Computed values

reaction HF + Si(GeH3)2(OSiH3)2 → SiF(GeH3)(OSiH3)2 + GeH4 in aqueous solution, 1 M undissociated species in pure water, implicit solvent only | PBE0-D3(BJ)/SMD//B3LYP-D4 (remark: checked against only a few measurements; the continuum hydrates HF too weakly) | free-energy change ΔG from reactants to products at 25 °C -126.3 kJ mol⁻¹
MnP-type NiSi in Pnma, diffusion of the As_Si-V_Si complex, path: the lowest for long-range travel along one line | r²SCAN (remark: not checked against measurements) | E_mig 1.51 eV | ΔVm (> 0 if the migration barrier rises under compression) 5.0 Å³ | dE_m/dε for in-plane biaxial strain, (001) plane (ε > 0 in tension) -78 meV/% | dE_m/dε (uniaxial stress ∥ [100], tensile ε > 0) -59 meV/%
reduced-density amorphous InGaZnO4 (ρ = 4.75 g cm⁻³), O atom (bonded to 1 In and 2 Ga; 2.02 Å from the defect) at an O vacancy (charge +2; the missing O was bonded to 1 In and 2 Ga; nearest metals In at 2.0 Å, Ga at 2.7 Å, Ga at 3.0 Å, Ga at 3.2 Å and Ga at 3.7 Å) | r²SCAN (remark: not checked against measurements; a learned potential made the glass; includes a lasting rearrangement of the glass; without the cell's charged background, about 0.2 eV higher per unit of positive charge; with the core hole its sign may differ) | initial-state ΔBE(O 1s) vs. the O mean in the defect-free film 0.31 eV | initial-state contribution to the O 1s binding energy shift, referenced to the same atom with no defect present 0.44 eV
amorphous Ti72Si18N10, melt-quenched | r²SCAN on PBEsol geometries (remark: a learned potential made the glass) | density of states at the Fermi level 0.86 states/(eV atom)
Li2IrGa in F-43m | RPBE | unit-cell edge length a 6.048 Å
gas-phase dissociative ionization e⁻ + BMe3(AsH3) → BMe2(AsH3)⁺ + CH3 + 2 e⁻ | CCSD(T)//ωB97X-D3(BJ) (remark: not checked against measurements) | thermochemical onset at 0 K 9.36 eV
Si2N2O in Cmc21, interstitial Cu atom (Cu_i), at the global minimum of its migration energy profile | HSE (remark: not checked against measurements) | lowest of the three principal elastic dipole components, charge +1, Fermi level pinned to the VBM (positive = lattice dilation) -6.9 eV | elastic dipole tensor, middle principal component, q = +1, EF at VBM, positive if the defect expands the lattice -6.4 eV | P1 in the +1 charge state for EF = Ev (elastic dipole principal values ordered P1 ≥ P2 ≥ P3, positive for dilatation of the crystal) -4.7 eV
chlorine substituting for oxygen in amorphous indium zinc oxide with In:Zn = 1:3, former O site (originally 3 × In at 2.08/2.11/2.35 Å, 1 × Zn at 2.15 Å) | r²SCAN (remark: a learned potential made the glass; not checked against measurements; one site in one model; in a larger cell the conduction band may take its electrons) | (+/-) transition level below the conduction band -1.60 eV